{"formula": "molybdenite (MoS2)", "sg": "P6_3/mmc, no. 194", "case": "Er substitutional on Mo", "xc": "HSE06", "shortest Er–S bond length, q = -1 [Å]": 2.56, "distance of the Er atom from the lattice site, charge -1 [Å]": 0.02, "shortest Er–S bond length, q = -2 [Å]": 2.56, "distance of the Er atom from the lattice site, charge -2 [Å]": 0.01}